| Crystal | Space group | System | Functional | Remark | Result | observed |
|---|---|---|---|---|---|---|
| orthorhombic VPd | Pmma, no. 51 | ε_[100] = +0.75%, uniaxial | DFT-PBEsol | - | lattice constant a 4.355 Å; lattice constant b 2.648 Å; lattice constant c 4.747 Å; density 9.548 g/cm³; mean distance to the nearest neighbour 2.648 Å; shortest distance from Pd to its first shell of neighbours 2.648 Å | - |
| tetragonal RhSn2 | I4/mcm, no. 140 | - | DFT-r2SCAN | - | lattice constant a 6.432 Å; lattice constant c 5.709 Å; density 9.571 g/cm³; mean distance to the nearest neighbour 2.801 Å; mean distance from Rh to its 10 nearest neighbours 2.812 Å | a = 6.41, c = 5.656 Å (C16, phase stable above 500 C); RhSn2 (CoGe2 type): density 9.39 g/cm³ (low-temperature form) |
| trigonal RbLiSnCl6 | P312, no. 149 | biaxially strained by -1.6% in the (0001) plane | OFR2 | - | volume 28.5 Å³ per atom | - |
| 15R-SiC | - | - | optB88-vdW | - | calculated smallest direct gap 3.409 eV | SiC (3C, F-43m): smallest direct gap 6.0 eV (298 K) |
| ZrSnSSe3 | Cm | - | r2SCAN+rVV10 | - | formation energy -1.08 eV per atom | - |
| Ta4Cu | Fmmm | - | DFT-r2SCAN | - | volume 16.8 Å³ per atom | - |
| orthorhombic ZrSnO4 | P2_12_12_1, no. 19 | - | rigid-ion Morse (force field) | doubtful: the reference from which the result counts may be unsound | energy of mixing from ZrO2 and SnO2 in the Pbca structure 3.637 meV/atom | - |
| monoclinic GaAlP2 | C2/m, no. 12 | - | DFT (LDA) | - | volume 20.3 Å³ per atom | - |
| orthorhombic TiTa2W3 | Cmm2, no. 35 | - | optPBE-vdW | - | formation energy -0.01 eV per atom | - |
| Si2GeC | Cm | - | DFT-r2SCAN | - | highest zone-centre vibration of the computed cell 769.9 cm⁻¹; energy of mixing from SiC and SiGe in the P63mc structure 277.2 meV/atom | - |
| Ge2As2Te5 | P-3m1 | -2.4% biaxial strain in the (10-10) plane | rVV10 | - | volume 28.1 Å³ per atom | - |
| B3N2P | Imm2 | -1% biaxial strain in the (100) plane | DFT-r2SCAN | - | lattice constant a 2.796 Å; lattice constant b 8.338 Å; lattice constant c 3.908 Å; density 3.333 g/cm³; mean distance to the nearest neighbour 1.630 Å; shortest distance from B to its first shell of neighbours 1.581 Å | - |
| Ga2Al2BP5 | R3m | on the lattice of Ga2Al2BAs5 | optB88-vdW | - | calculated smallest direct gap 0.739 eV | - |
| monoclinic ZrWSe2Te2 | P2/m, no. 10 | - | r2SCAN+rVV10 | - | mean distance from the W site to its 6 nearest neighbours 2.705 Å | - |
| Rb2CaBrClI2 | Immm | - | rev-vdW-DF2 | doubtful: the cell and its end members may not have kept one structure | energy of mixing from Rb2CaCl2I2 and Rb2CaBr2I2 in the I4/mmm structure 0.996 meV/atom | - |
| monoclinic K2Na2SiCN4 | Cm, no. 8 | - | DFT (LDA) | doubtful: it includes the strain energy of another functional's geometry | formation energy -0.42 eV per atom | - |
| tetragonal MnNi5 | P4/mmm, no. 123 | - | DFT-PBEsol | not the ground state | volume 10.3 Å³ per atom | - |
| CsVS2 | C2/c | -2% uniaxial strain along [010] | DFT-PBEsol | - | magnetic moment 0.09 μB per atom | - |
| tetragonal HfCuZn6 | P4/mmm, no. 123 | - | DFT-r2SCAN | - | density of states within about 0.2 eV of the Fermi level 0.266 states/eV per atom | - |
| Na3F2Cl | P-3m1 | - | DFT-PBEsol | - | volume 15.3 Å³ per atom | - |
| tetragonal VMo | P4/nmm, no. 129 | superlattice with a 2 + 2 repeat | DFT-PBEsol | - | formation energy -0.11 eV per atom | - |
| cubic Y3InN | Pm-3m, no. 221 | biaxially strained by +2.25% in the (001) plane | DFT-PBEsol | without LO-TO splitting | highest zone-center phonon 437 cm⁻¹ | - |
| cubic TaNi2 | Fd-3m, no. 227 | - | DFT-PBEsol | - | density of states within about 0.2 eV of the Fermi level 1.408 states/eV per atom | - |
| TiPtPd2 | P4/mmm | - | DFT-HSE06 | - | lowest optical phonon at the zone centre (negative if imaginary) 118.1 cm⁻¹ | - |
| hexagonal CaLiP | P6_3/mmc, no. 194 | - | rev-vdW-DF2 | - | elastic constant C13 25.77 GPa; elastic constant C33 78.67 GPa; elastic constant C44 45.85 GPa; Poisson's ratio (Hill average) 0.172; longitudinal speed of sound in a polycrystal 7.016 km/s; transverse speed of sound in a polycrystal 4.417 km/s | - |
| orthorhombic GaSe | Pnnm, no. 58 | - | DFT-r2SCAN | without LO-TO splitting | highest zone-center phonon 297 cm⁻¹ | GaSe (ε, P-6m2): highest zone-centre phonon 308 cm⁻¹ (298 K, A1' mode, Raman) |
| HfZrTi2S8 | P3m1 | -2% uniaxial strain along [11-20] | rVV10 | - | calculated band gap 0.20 eV | - |
| orthorhombic BaSr2O3 | Cmcm, no. 63 | - | r2SCAN+D3(BJ) | - | mean electronic relative permittivity 3.864; long-wavelength refractive index (mean over directions) 1.966 | - |
| orthorhombic CsHO | Cmc2_1, no. 36 | biaxially strained by +1.5% in the (001) plane | DFT-HSE06 | - | calculated band gap 5.17 eV | - |
| rhombohedral YInSSe | R3m, no. 160 | - | MACE-MPA-0 (machine-learned potential) | - | bulk modulus 21 GPa | - |
| orthorhombic Cu2SiS3 | Cmc2_1, no. 36 | biaxially strained by +0.75% in the (010) plane | PET-OMat-S (machine-learned potential) | - | volume 18.0 Å³ per atom | - |
| cubic Cs2NiF6 | Fm-3m, no. 225 | - | DFT-PBEsol | - | calculated band gap 1.59 eV | - |